Calculated properties

Task: estimate the r2SCAN+rVV10 result for a (001)-oriented TiSi₂O₆ surface (C2).
Answer: surface energy 0.8 J/m2

Task: estimate the r2SCAN result for a (001)-oriented CuAu₂AsO₄ surface (P1) (remark: may be polar).
Answer: surface energy 0.5 J/m2

Task: estimate the r2SCAN result for a (001)-oriented SrPd₄Si₄ surface (I4/m).
Answer: surface energy 1.0 J/m2

Q: What does r2SCAN give for the (111) surface of In28Ga3AlO48 (P-1)?
A: The surface energy is 1.0 J/m2.

Q: What does r2SCAN+rVV10 give for a (101̄1)-oriented Y₅Ge₃ surface (P6₃/mcm)?
A: The surface energy is 1.5 J/m2.

Task: estimate the r2SCAN result for the (211) surface of Sr3Ru4Ge4 (I-43m).
Answer: surface energy 1.3 J/m2

Task: estimate the r2SCAN result for a (001)-oriented Cu₂ZnSiSeS₃ surface (Cm) (remark: may be polar).
Answer: surface energy 1.2 J/m2

Q: What does r2SCAN give for a (100)-oriented Ba₁₁Sr₄CdO₁₆ surface (I4/mmm)?
A: The surface energy is 0.4 J/m2.

Q: What does r2SCAN give for a (001)-oriented Zr₅Hg₃ surface (I4/mcm)?
A: The surface energy is 1.4 J/m2.

Task: estimate the r2SCAN result for a (101)-oriented Li₃Ba₂MgSb₄ surface (P4̄m2).
Answer: surface energy 0.6 J/m2

Q: What does r2SCAN give for the (10-1) surface of Tm13In2 (C2/m)?
A: The surface energy is 1.1 J/m2.

Task: estimate the r2SCAN result for a (110)-oriented Sc₁₂Ni₅Al surface (Immm) (without spin polarization).
Answer: surface energy 1.4 J/m2